Calculations on Y₂InS (space group P6₃/mmc, no. 194) with r²SCAN yield a net magnetic moment μ of 0.00 μB per atom.